compound	space group	theory	remark	result
YSbS3	P21/m	r2SCAN+D4	-	magnetic moment 0.0 μB per atom
Lu₃Os	Pnma	r2SCAN meta-GGA	-	shear modulus 37 GPa; Young's modulus 96 GPa
LiPd	P6̄m2	r2SCAN meta-GGA	-	resistivity at 300 K of a square wire 8 nm wide in r2SCAN, with any correction for spin-orbit coupling 7.7 μΩ cm; Drude lifetime of the electrons at 300 K in r2SCAN, with any correction for spin-orbit coupling 41.7 fs; phonon-limited resistivity at 77 K by Ziman's formula in r2SCAN, with any correction for spin-orbit coupling 0.46 μΩ cm; plasma energy in r2SCAN, with any correction for spin-orbit coupling 6.26 eV; rise of the phonon-limited resistivity with temperature at 300 K in r2SCAN, with any correction for spin-orbit coupling 0.371 % per K; ratio of the highest to the lowest resistivity by direction 4.28
RhCd₂Pb(111) slab	Fm3̄m	r2SCAN meta-GGA	perhaps lowered by a distortion	surface energy 0.2 J/m²
indium tellurate	P4₂/mnm	HSE06 hybrid DFT	-	calculated band gap 2.5 eV
AsPO₅	P2₁2₁2₁	r2SCAN meta-GGA	-	formation energy -1.7 eV per atom
KLiGeF₆	P312	r2SCAN+rVV10	-	formation energy -3.0 eV per atom
BaIn₂O₄	P2₁/c	Meep, on r2SCAN with the gap of HSE06	-	efficiency of a flat lens's zone at 532 nm 30.4 %